{"compound": "LiRh2Ga", "space_group": "Fm-3m, cubic", "system": "lattice fixed to that of LiRh2Al", "method": "DFT (PBEsol)", "density of states within about 0.2 eV of the Fermi energy [states/eV per atom]": 0.750, "average Fermi velocity [10⁵ m/s]": 5.101}
{"compound": "Sr2ZnCdO2Te2", "space_group": "Cm", "method": "DD-r2SCANH", "theoretical direct gap E_g,dir [eV]": 3.074}
{"compound": "CaHfNi2", "space_group": "P4/mmm, tetragonal", "method": "AM05", "ΔE_f [eV atom⁻¹]": -0.26}
{"compound": "MgHgZnSe3", "space_group": "P3m1", "method": "HSE06 hybrid DFT", "theoretical electronic band gap [eV]": 1.20}
{"compound": "Au2AgZn", "space_group": "P4/mmm, tetragonal", "system": "P = 6 GPa", "method": "DFT (PBEsol)", "remark": "without LO-TO splitting", "top zone-centre optical mode [1/cm]": 194}
{"compound": "InGaAlN3", "space_group": "P3m1", "system": "+2% uniaxial strain along [0001], other dimensions held", "method": "mBJ", "theoretical electronic band gap [eV]": 1.62}
{"compound": "Be2Zn3Se4Te", "space_group": "R3m", "system": "-3% biaxial strain in the (11-20) plane, other dimensions held", "method": "SevenNet-0+D3(BJ) (machine-learned potential)", "remark": "without LO-TO splitting", "top zone-centre optical mode [1/cm]": 550}
{"compound": "Pt3ZnGa2", "space_group": "P4/mmm", "method": "MACE-MPA-0 (machine-learned potential)", "ΔE_f [eV atom⁻¹]": -0.54}
{"compound": "KAlSeTe", "space_group": "I212121, orthorhombic", "system": "uniaxial strain ε = +1.2% along [010]", "method": "r2SCAN meta-GGA", "first-shell Te bond distance (max.) [Å]": 2.628, "mean transverse strain ε_trans [%]": -0.485}
{"compound": "2-MnP4", "space_group": "P-1, triclinic", "system": "-1% (010) biaxial strain", "experiment": "unstrained MnP4 (monoclinic 8-layer (8L), C2/c): band gap = 0.28 eV (single crystal, thermal gap, twice the resistivity activation energy, resistivity vs temperature)", "method": "DFT-LDA", "theoretical direct gap E_g,dir [eV]": 0.574}
{"compound": "LaCu2Al3", "space_group": "P6/mmm", "method": "HSE06 hybrid DFT", "density of states within about 0.2 eV of the Fermi energy [states/eV per atom]": 0.258, "Voigt–Reuss–Hill shear modulus [GPa]": 60.73, "Hill-averaged Young's modulus [GPa]": 149.2, "single-crystal elastic constant C11 [GPa]": 157.2, "single-crystal elastic constant C12 [GPa]": 54.45, "single-crystal elastic constant C13 [GPa]": 57.43}
{"compound": "InB3AsBi3", "space_group": "Amm2", "method": "DFT (PBEsol)", "Voigt–Reuss–Hill shear modulus [GPa]": 35.89, "Hill-averaged Young's modulus [GPa]": 91.46, "Voigt-Reuss-Hill Poisson ratio ν_VRH": 0.274, "longitudinal wave speed c_L in a polycrystal [km s⁻¹]": 3.830, "S-wave velocity of the polycrystalline material [km s⁻¹]": 2.136, "elastic Debye temperature θ_D [K]": 251.2}
{"compound": "KAuF4", "space_group": "I4/mcm, tetragonal", "experiment": "density = 5.07 g/cm³ (KBrF4 type, powder, X-ray density), a = 5.99, c = 11.38 Å (KBrF4 type, X-ray powder diffraction)", "method": "HSE06 hybrid DFT", "mass density [g/cm3]": 4.817, "average nearest-neighbor distance [Å]": 2.061, "cell parameter a [Å]": 6.131, "unit cell dimension c [Å]": 11.45, "mean distance between the potassium site and the 8 closest atoms [Å]": 2.762}
{"compound": "Ta4Cr3", "space_group": "P6/mmm, hexagonal", "method": "PET-OMat-S (machine-learned potential)", "remark": "without LO-TO splitting", "top zone-centre optical mode [1/cm]": 312}
{"compound": "Ca2Pt5AuAl4", "space_group": "Cmmm, orthorhombic", "method": "r2SCAN meta-GGA", "average distance from Au to its 8 nearest neighbors [Å]": 2.707}
{"compound": "Si4GeSn3", "space_group": "R3m, rhombohedral", "system": "+1% (0001) biaxial strain", "method": "r2SCAN meta-GGA", "out-of-plane strain normal to (0001) [%]": -0.485}